TiO₂ (rutile), (100) film clamped to the lattice of RhO2, space group Pnn2, the ideal rutile cell's axes by PBEsol (remark: not checked against measurements; the cell is polar, so this may be a frozen ferroelectric's response; undoped rutile TiO2 comes out much too soft) -> ionic polarization P_ion (nominal charges) 34.5 μC/cm²
perovskite SrTiO₃ with 1 V_Ti + 2 V_O per 8 f.u., most favorable arrangement found, cell and ions relaxed, space group P1, referred to pseudo-cubic axes a ≤ b ≤ c by r2SCAN+rVV10 (remark: not checked against measurements; the cell is polar, so this may be a frozen ferroelectric's response; omits the quantum motion that keeps real SrTiO3 non-polar; includes local shifts around the defects) -> ionic polarization P_ion (nominal charges) 12.5 μC/cm²
perovskite SrTiO3 with 4 Ca for Sr in 8 formula units, one quasi-random cell, (001) film clamped to the lattice of LaNiO3, space group Pm, pseudocubic axes a ≤ b by PBEsol (remark: not checked against measurements; the perovskite cell's tilts and polarity may come from its cation order; for one orientation of the dopants; the cell is polar, so this may be a frozen ferroelectric's response; omits the quantum motion that keeps real SrTiO3 non-polar; includes local shifts around the defects) -> ionic polarization P_ion (nominal charges) 23.2 μC/cm²
rutile TiO₂ with 2 O replaced by N, plus 1 O vacancy, per 16 formula units, lowest-energy configuration found, relaxed to zero stress, space group Cm, parent rutile axes with a ≤ b by LDA (remark: not checked against measurements; the cell is polar, so this may be a frozen ferroelectric's response; undoped rutile TiO2 comes out much too soft; includes local shifts around the defects) -> ionic polarization P_ion (nominal charges) 7.3 μC/cm²
perovskite SrTiO₃ with 4 Sr replaced by Ba in a supercell of 8 formula units, one quasi-random cell, (001) film clamped to the lattice of SrRuO3, space group P42mc, pseudocubic axes a ≤ b by PBEsol (remark: not checked against measurements; for one orientation of the dopants; the cell is polar, so this may be a frozen ferroelectric's response; omits the quantum motion that keeps real SrTiO3 non-polar; includes local shifts around the defects) -> ionic polarization P_ion (nominal charges) 20.8 μC/cm²
perovskite-phase CaTiO₃ with 1 scandium and 1 niobium co-substituted for titanium in every 8 formula units, most favorable arrangement found, cell and ions relaxed, space group P1, referred to pseudo-cubic axes a ≤ b ≤ c by PBEsol (remark: not checked against measurements; the cell is polar, so this may be a frozen ferroelectric's response; includes local shifts around the defects) -> ionic polarization P_ion (nominal charges) 7.0 μC/cm²
periodic stack of TiO₂ and ZrO₂ (100) layers sharing one rutile lattice, stress-free P2 phase, 5/1 cation-plane repeat, a, b, c directions of ideal rutile by LDA (remark: not checked against measurements; the rutile cell can't hold a distortion that may lower it; functionals disagree on how polar it is; the cell is polar, so this may be a frozen ferroelectric's response; its symmetry isn't settled; undoped rutile TiO2 comes out much too soft) -> ionic polarization P_ion (nominal charges) 3.0 μC/cm²
rutile TiO2 with 1 Al for Ti and 1 Sb for Ti in 16 formula units, lowest arrangement found, stress-free, space group Fmm2, the ideal rutile cell's axes a ≤ b by PBEsol (remark: not checked against measurements; the cell is polar, so this may be a frozen ferroelectric's response; undoped rutile TiO2 comes out much too soft; includes local shifts around the defects) -> ionic polarization P_ion (nominal charges) 1.2 μC/cm²
perovskite SrTiO3, (111) film at 0% biaxial strain, space group Cc, pseudocubic axes a ≤ b ≤ c by PBEsol (remark: not checked against measurements; functionals disagree on whether it's polar; the cell is polar, so this may be a frozen ferroelectric's response; its symmetry isn't settled; omits the quantum motion that keeps real SrTiO3 non-polar) -> ionic polarization P_ion (nominal charges) 13.4 μC/cm²
TiO₂:B (rutile, 2 B_Ti + 1 V_O in 12 f.u.), lowest-energy arrangement identified, zero stress, space group P1, ideal rutile cell setting with a ≤ b by LDA (remark: not checked against measurements; the rutile cell is partly reconstructed; the rutile cell can't hold a distortion that may lower it; the cell is polar, so this may be a frozen ferroelectric's response; undoped rutile TiO2 comes out much too soft; includes local shifts around the defects) -> ionic polarization P_ion (nominal charges) 23.0 μC/cm²
Y/Cl co-substituted anatase TiO₂ with 1 Y on the Ti sublattice and 1 Cl on the O sublattice per 16 f.u., lowest-energy configuration found, zero stress, space group Pm, axes of the ideal anatase cell with a ≤ b by r2SCAN+rVV10 (remark: not checked against measurements; the cell is polar, so this may be a frozen ferroelectric's response; includes local shifts around the defects) -> ionic polarization P_ion (nominal charges) 3.8 μC/cm²
superlattice of alternating (001) layers of anatase TiO₂ and ZrO₂, 1 and 1 cation planes in turn, stress-free, space group C2, the ideal anatase cell's axes a ≤ b by r2SCAN+rVV10 (remark: not checked against measurements; the cell is polar, so this may be a frozen ferroelectric's response) -> ionic polarization P_ion (nominal charges) 10.8 μC/cm²
perovskite-phase SrTiO₃ with 1 indium and 1 niobium co-substituted for titanium in every 4 formula units, most favorable arrangement found, cell and ions relaxed, space group P1, referred to pseudo-cubic axes a ≤ b ≤ c by PBEsol (remark: not checked against measurements; functionals disagree on how polar it is; the cell is polar, so this may be a frozen ferroelectric's response; omits the quantum motion that keeps real SrTiO3 non-polar; includes local shifts around the defects) -> ionic polarization P_ion (nominal charges) 13.3 μC/cm²
Ruddlesden-Popper Ba3Ti2O7, stress-free, space group Fmm2, the ideal Ruddlesden-Popper cell's axes a ≤ b by r2SCAN+rVV10 (remark: not checked against measurements; functionals disagree on how polar it is; the cell is polar, so this may be a frozen ferroelectric's response) -> ionic polarization P_ion (nominal charges) 13.1 μC/cm²
SrTiO₃-based perovskite alloy with 1 La on the Sr sublattice and 1 Al on the Ti sublattice per 4 formula units, lowest arrangement found, (110) film clamped to the lattice of SrRuO3, space group P1, pseudocubic axes a ≤ b by LDA (remark: not checked against measurements; functionals disagree on how polar it is; for one orientation of the dopants; the cell is polar, so this may be a frozen ferroelectric's response; omits the quantum motion that keeps real SrTiO3 non-polar; includes local shifts around the defects) -> ionic polarization P_ion (nominal charges) 1.9 μC/cm²
TiO₂:Y (rutile, 2 Y_Ti + 1 V_O in 16 f.u.), lowest-energy arrangement identified, zero stress, space group P1, ideal rutile cell setting with a ≤ b by PBEsol (remark: not checked against measurements; the rutile cell is partly reconstructed; the rutile cell can't hold a distortion that may lower it; the cell is polar, so this may be a frozen ferroelectric's response; undoped rutile TiO2 comes out much too soft; includes local shifts around the defects) -> ionic polarization P_ion (nominal charges) 13.3 μC/cm²
perovskite SrTiO₃ with 1 Ti replaced by Zr in a supercell of 4 formula units, film orientation: (001), biaxial strain: +1%, SG: P1, axes: pseudocubic, a ≤ b by LDA (remark: not checked against measurements; for one orientation of the dopants; the cell is polar, so this may be a frozen ferroelectric's response; omits the quantum motion that keeps real SrTiO3 non-polar; includes local shifts around the defects) -> ionic polarization P_ion (nominal charges) 17.7 μC/cm²
TiO₂ (rutile), (100) film strained 25% of the way to the lattice of WO2, space group Pnnm, the ideal rutile cell's axes by r2SCAN+rVV10 (remark: not checked against measurements; undoped rutile TiO2 comes out much too soft) -> ionic polarization P_ion (nominal charges) 0.0 μC/cm²
anatase TiO2 with 2 B for Ti and 1 O vacancy in 8 formula units, lowest arrangement found, stress-free, space group P1, the ideal anatase cell's axes a ≤ b by PBEsol (remark: not checked against measurements; the anatase cell is probably only metastable; the cell is polar, so this may be a frozen ferroelectric's response; includes local shifts around the defects) -> ionic polarization P_ion (nominal charges) 32.1 μC/cm²
perovskite BaTiO₃ with 2 Ti replaced by Sn in a supercell of 8 formula units, single SQS, zero stress, space group Cm, pseudocubic a ≤ b ≤ c by r2SCAN+rVV10 (remark: not checked against measurements; the cell is polar, so this may be a frozen ferroelectric's response; includes local shifts around the defects) -> ionic polarization P_ion (nominal charges) 18.1 μC/cm²
anatase polymorph of TiO₂ with 1 Sr and 2 Ta incorporated substitutionally at Ti sites for every 8 formula units, minimum-energy configuration among those examined, symmetry P1, at zero applied stress, ideal anatase axes ordered a ≤ b by r2SCAN+rVV10 (remark: not checked against measurements; the cell is polar, so this may be a frozen ferroelectric's response; includes local shifts around the defects) -> ionic polarization P_ion (nominal charges) 10.4 μC/cm²
perovskite SrTiO3 with 2 Ga for Ti and 1 O vacancy in 8 formula units, lowest arrangement found, stress-free, space group Pmm2, pseudocubic axes a ≤ b ≤ c by r2SCAN+rVV10 (remark: not checked against measurements; the cell is polar, so this may be a frozen ferroelectric's response; its symmetry isn't settled; omits the quantum motion that keeps real SrTiO3 non-polar; includes local shifts around the defects) -> ionic polarization P_ion (nominal charges) 1.3 μC/cm²
perovskite BaZrO₃ with 6 Ba replaced by Ca in a supercell of 8 formula units, unstressed P42mc structure, one quasi-random configuration, a ≤ b ≤ c in pseudocubic notation by PBEsol (remark: not checked against measurements; the perovskite cell's tilts and polarity may come from its cation order; the cell is polar, so this may be a frozen ferroelectric's response; includes local shifts around the defects) -> ionic polarization P_ion (nominal charges) 16.2 μC/cm²
Ruddlesden-Popper phase Sr₄Ti₃O₁₀ with 1 La-for-Sr and 1 Al-for-Ti substitutions per 2 formula units, lowest arrangement found, stress-free, space group C2, the ideal Ruddlesden-Popper cell's axes a ≤ b by PBEsol (remark: not checked against measurements; the soft mode is very sensitive to the pseudopotentials; its symmetry isn't settled; includes local shifts around the defects) -> ionic polarization P_ion (nominal charges) 0.8 μC/cm²
TiO₂:Ca (rutile, 1 Ca_Ti + 1 V_O in 16 f.u.), lowest arrangement found, stress-free, space group Fmm2, the ideal rutile cell's axes a ≤ b by PBEsol (remark: not checked against measurements; the rutile cell can't hold a distortion that may lower it; the cell is polar, so this may be a frozen ferroelectric's response; undoped rutile TiO2 comes out much too soft; includes local shifts around the defects) -> ionic polarization P_ion (nominal charges) 14.1 μC/cm²
defective anatase TiO₂ (16 f.u. cell, 4 Ti → Ta, 1 Ti vacancy), energetically most favorable arrangement found, stress-free (P4̄m2), referred to the ideal anatase cell with a ≤ b by r2SCAN+rVV10 (remark: not checked against measurements; functionals disagree on whether it's polar; includes local shifts around the defects) -> ionic polarization P_ion (nominal charges) 0.0 μC/cm²
perovskite SrTiO3 with 1 La for Sr and 1 N for O in 4 formula units, lowest arrangement found, stress-free, space group P1, pseudocubic axes a ≤ b ≤ c by r2SCAN+rVV10 (remark: not checked against measurements; the cell is polar, so this may be a frozen ferroelectric's response; omits the quantum motion that keeps real SrTiO3 non-polar; includes local shifts around the defects) -> ionic polarization P_ion (nominal charges) 8.3 μC/cm²
(Ca, Ta) co-doped rutile TiO₂ with 1 Ca and 2 Ta on Ti sites in 16 formula units, lowest-energy arrangement identified, zero stress, space group P1, ideal rutile cell setting with a ≤ b by LDA (remark: not checked against measurements; the rutile cell can't hold a distortion that may lower it; functionals disagree on how polar it is; the cell is polar, so this may be a frozen ferroelectric's response; undoped rutile TiO2 comes out much too soft; includes local shifts around the defects) -> ionic polarization P_ion (nominal charges) 4.1 μC/cm²
perovskite SrTiO3 with 1 Hf for Ti in 4 formula units, (001) film clamped to the lattice of SrVO3, space group P4, pseudocubic axes a ≤ b by LDA (remark: not checked against measurements; for one orientation of the dopants; the cell is polar, so this may be a frozen ferroelectric's response; omits the quantum motion that keeps real SrTiO3 non-polar; includes local shifts around the defects) -> ionic polarization P_ion (nominal charges) 12.7 μC/cm²
CaTiO₃-based perovskite alloy with 1 Y on the Ca sublattice and 1 Al on the Ti sublattice per 8 formula units, P1, one SQS, σij = 0, pseudocubic frame with a ≤ b ≤ c by PBEsol (remark: not checked against measurements; the cell is polar, so this may be a frozen ferroelectric's response; includes local shifts around the defects) -> ionic polarization P_ion (nominal charges) 6.4 μC/cm²
rutile cell of 8 TiO₂ formula units with substitution of 1 Al for Ti and 1 F for O, (001) film, biaxial strain ε = +2%, minimum-energy configuration among those sampled, Cm space group, ideal rutile coordinates with a ≤ b by r2SCAN+rVV10 (remark: not checked against measurements; the cell is polar, so this may be a frozen ferroelectric's response; undoped rutile TiO2 comes out much too soft; includes local shifts around the defects) -> ionic polarization P_ion (nominal charges) 9.8 μC/cm²
CaTiO₃-based perovskite alloy with 1 Sc on the Ti sublattice and 1 F on the O sublattice per 8 formula units, most favorable arrangement found, cell and ions relaxed, space group P1, referred to pseudo-cubic axes a ≤ b ≤ c by r2SCAN+rVV10 (remark: not checked against measurements; functionals disagree on how polar it is; the cell is polar, so this may be a frozen ferroelectric's response; includes local shifts around the defects) -> ionic polarization P_ion (nominal charges) 3.8 μC/cm²